Calculated properties

Ba<sub>2</sub>AuCdPb<sub>6</sub> [Cm, #8]; r2SCAN; lowest optical phonon frequency 19 cm^-1; highest zone-centre vibrational wavenumber excluding the longitudinal-optical (LO) shift 130 cm^-1; vibrational frequency of barium moving in phase with its own copies 50 cm^-1
Rb2ZrBr2Cl4 [I4/m]; r²SCAN+rVV10; lowest optical phonon frequency 32 cm^-1; highest zone-centre phonon wavenumber with the longitudinal-optical (LO) correction 351 cm^-1
AlSeBr [Pmn2<sub>1</sub>, #31]; r²SCAN+D4; lowest optical phonon frequency 46 cm^-1; highest zone-centre phonon wavenumber with the longitudinal-optical (LO) correction 470 cm^-1; summed width of the hyperbolic frequency windows 106 cm^-1; ω<sub>min</sub> of the polar optical modes 60 cm^-1
ordered W<sub>0.5</sub>Mo<sub>0.5</sub>O<sub>3</sub> [P1, #1]; r²SCAN+rVV10; lowest optical phonon frequency 143 cm^-1; highest zone-centre phonon wavenumber with the longitudinal-optical (LO) correction 1027 cm^-1
CdTaVO6 [Cm]; r²SCAN+rVV10; lowest optical phonon frequency 44 cm^-1; highest zone-centre phonon wavenumber with the longitudinal-optical (LO) correction 930 cm^-1; summed width of the hyperbolic frequency windows 657 cm^-1; ω<sub>min</sub> of the polar optical modes 44 cm^-1
ZrCl<sub>4</sub> [P2<sub>1</sub>/c, #14]; r²SCAN+rVV10; lowest optical phonon frequency 31 cm^-1; highest zone-centre phonon wavenumber with the longitudinal-optical (LO) correction 435 cm^-1
Ag<sub>2</sub>BiInTe<sub>4</sub> [I-42m, #121]; r²SCAN+rVV10; lowest optical phonon frequency 16 cm^-1; highest zone-centre phonon wavenumber with the longitudinal-optical (LO) correction 168 cm^-1
Cs<sub>2</sub>ZnF<sub>4</sub> [I4/mmm, #139]; r²SCAN+rVV10; lowest optical phonon frequency 66 cm^-1; highest zone-centre phonon wavenumber with the longitudinal-optical (LO) correction 444 cm^-1; summed width of the hyperbolic frequency windows 202 cm^-1; ω<sub>min</sub> of the polar optical modes 110 cm^-1
CaY<sub>5</sub>Cu<sub>2</sub>Zn<sub>2</sub> [P4/mmm, #123]; r2SCAN; lowest optical phonon frequency 36 cm^-1; highest zone-centre vibrational wavenumber excluding the longitudinal-optical (LO) shift 163 cm^-1; vibrational frequency of calcium moving in phase with its own copies 105 cm^-1
ordered LiI<sub>0.5</sub>Br<sub>0.5</sub> [P3m1, #156]; r²SCAN+D4; lowest optical phonon frequency 21 cm^-1; highest zone-centre phonon wavenumber with the longitudinal-optical (LO) correction 368 cm^-1; summed width of the hyperbolic frequency windows 91 cm^-1; ω<sub>min</sub> of the polar optical modes 21 cm^-1
PbHgBr4 [C2/m]; r²SCAN+rVV10; lowest optical phonon frequency 26 cm^-1; highest zone-centre phonon wavenumber with the longitudinal-optical (LO) correction 149 cm^-1; summed width of the hyperbolic frequency windows 83 cm^-1
SbI<sub>3</sub>Cl<sub>8</sub> [P-1, #2]; r²SCAN+D4; lowest optical phonon frequency 40 cm^-1; highest zone-centre phonon wavenumber with the longitudinal-optical (LO) correction 366 cm^-1; summed width of the hyperbolic frequency windows 115 cm^-1; ω<sub>min</sub> of the polar optical modes 40 cm^-1
NaZnP [P4/nmm, #129]; r²SCAN+rVV10; lowest optical phonon frequency 118 cm^-1; highest zone-centre phonon wavenumber with the longitudinal-optical (LO) correction 326 cm^-1; vibrational frequency of sodium moving in phase with its own copies 161 cm^-1
ScI3Cl2 [C2/m]; r²SCAN+rVV10; lowest optical phonon frequency -15 cm^-1; highest zone-centre phonon wavenumber with the longitudinal-optical (LO) correction 347 cm^-1
Na<sub>2</sub>Se<sub>2</sub> [P6<sub>3</sub>/mmc, #194]; r²SCAN+rVV10; lowest optical phonon frequency 47 cm^-1; highest zone-centre phonon wavenumber with the longitudinal-optical (LO) correction 252 cm^-1; vibrational frequency of sodium moving in phase with its own copies 162 cm^-1
NbO<sub>2</sub>(ClO<sub>2</sub>) [Cc, #9]; r²SCAN+rVV10; lowest optical phonon frequency 70 cm^-1; highest zone-centre phonon wavenumber with the longitudinal-optical (LO) correction 970 cm^-1; summed width of the hyperbolic frequency windows 596 cm^-1; ω<sub>min</sub> of the polar optical modes 70 cm^-1